Computed values

triclinic NiSi4P4 (P1) by DFT-r2SCAN → electric field gradient Vzz at Ni -10.0 ×10²¹ V/m², asymmetry parameter η of the Ni EFG tensor 0.13, absolute value of eQV_zz/h at the nickel nucleus 39.3 MHz, highest zero-field quadrupole resonance frequency of the Ni nuclei 19.7 MHz
CeIr2Zn20 (Fd-3m) by DFT-r2SCAN → cerium 5d density of states at the Fermi energy per eV per cerium atom 0.61, cerium 4f density of states at the Fermi energy per eV per cerium atom 2.89, iridium 5d density of states at the Fermi energy per eV per iridium atom 0.24, zinc 3d density of states at the Fermi energy per eV per zinc atom 0.005
NaRa2NpO6 (Fm-3m) by DFT-r2SCAN → shortest Np–O distance 2.01 Å, shortest Na–O distance 2.33 Å, shortest Ra–O distance 3.07 Å
trigonal Sc2Cu6Zn (P-3m1) by DFT-r2SCAN → unscreened plasma frequency 4.71 eV, vF,rms 5.03 ×10⁵ m/s, ρ0 × λ 12.2 ×10⁻¹⁶ Ω m², minimum plasma frequency 4.61 eV, largest intraband plasma frequency 4.75 eV, resistivity × MFP along the best axis 11.9 ×10⁻¹⁶ Ω m²
monoclinic CsInSb (C2/m) by r2SCAN+rVV10 shifted to the HSE06 gap → static refractive index n(0) 3.36, electronic contribution to the dielectric constant 11.3, n(589 nm) 3.73, long-wavelength birefringence 0.647, birefringence at 589 nm 0.857, photon energy hν at the 1 per micron onset of direct absorption 0.84 eV
Sc3HfPt4 (Pmmm) by DFT-r2SCAN → Im ε_inter at ħω = 0.5 eV 54, Im ε_inter at ħω = 0.75 eV 17, Im ε_inter at ħω = 1 eV 11, Im ε_inter at ħω = 1.25 eV 9.9, Im ε_inter at ħω = 1.5 eV 8.0, Im ε_inter at ħω = 2 eV 6.6
ScCr6P4 (P-6m2) by DFT-r2SCAN → formation energy from the elements -0.62 eV/atom
cubic EuB6 (Pm-3m) by DFT-r2SCAN → R at λ = 450 nm 31 %, R at λ = 550 nm 24 %, R at λ = 633 nm 21 %, R at λ = 650 nm 20 %
hexagonal Y3CuGa3Si2 (P-62m) by DFT-r2SCAN → formation energy from the elements -0.66 eV/atom
orthorhombic Ce3Pb3Sn4 (Cmmm) by DFT-r2SCAN → average Bader volume of Ce 23.2 Å3, average Bader volume of Pb 30.1 Å3, average Bader volume of Sn 31.8 Å3
trigonal SrLaIn (P3m1) by DFT-r2SCAN → Im ε_inter at ħω = 3 eV 8.4, Im ε_inter at ħω = 5 eV 4.0
tetragonal ZrMnPt6 (P4/mmm) by DFT-r2SCAN → Im ε_inter at ħω = 3 eV 25, Im ε_inter at ħω = 5 eV 8.2
tetragonal In9Sn2Bi (P4/mmm) by DFT-r2SCAN → real part of the dielectric function at 633 nm -33, imaginary part of the dielectric constant at a wavelength of 633 nm 23
monoclinic Y2Pd3Ge2 (C2/m) by DFT-r2SCAN → germanium 4p occupation number per atom 3.0, germanium 4p band centre (filled states only, Fermi level at zero) -3.09 eV
MgBe2P2 (P-3m1) by r2SCAN + SOC → magnitude of the valence-band spin splitting 0.00 meV, k-linear spin-splitting coefficient of the valence band 0.00 eV Å, conduction-band spin splitting Δc 0.00 meV, coefficient α of the linear-in-k spin splitting in the conduction band 0.00 eV Å
tetragonal SrSc4In5 (P4/mmm) by DFT-r2SCAN → shortest Sc–In distance 3.08 Å, shortest Sr–In distance 3.47 Å
hexagonal Zr4InC2S (P-6m2) by DFT-r2SCAN → stiffness matrix element C11 288 GPa, stiffness matrix element C12 72.9 GPa, stiffness matrix element C13 76.8 GPa, stiffness matrix element C33 267 GPa, stiffness matrix element C44 100 GPa
rock-salt LiCl (Fm-3m) by r2SCAN + SOC → r²SCAN bandgap including SOC 7.25 eV [expt.: band gap = 9.5 eV (approximate, exciton absorption not clearly separated, optical absorption)]
monoclinic CsAsS2 (C2/c) by r2SCAN+rVV10 → ΔE_hull 65 meV atom⁻¹, cohesive energy Ec 3.26 eV/atom, crystal density 3.35 g cm⁻³
monoclinic Sr3Pt3Ga8 (C2/m) by DFT-r2SCAN → strontium 4d density of states at the Fermi energy per eV per strontium atom 0.29, platinum 5d density of states at the Fermi energy per eV per platinum atom 0.19, gallium 4s density of states at the Fermi energy per eV per gallium atom 0.043, gallium 4p density of states at the Fermi energy per eV per gallium atom 0.28
monoclinic Sc2RhGe2 (C2/m) by DFT-r2SCAN → scandium 3d density of states at the Fermi energy per eV per scandium atom 0.57, rhodium 4d density of states at the Fermi energy per eV per rhodium atom 0.42, germanium 4s density of states at the Fermi energy per eV per germanium atom 0.011, germanium 4p density of states at the Fermi energy per eV per germanium atom 0.19
triclinic HgIn2UI6 (P1) by r2SCAN+U → formation energy from the elements -0.74 eV/atom
tetragonal YIr2GeSi (P4/nmm) by DFT-r2SCAN → real part of the dielectric function at 633 nm -3.4, imaginary part of the dielectric constant at a wavelength of 633 nm 17
Bi2MnCl8 (C2/m) by r2SCAN+U+rVV10 → average Bader volume of Bi 19.4 Å3, average Bader volume of Mn 11.5 Å3, average Bader volume of Cl 28.1 Å3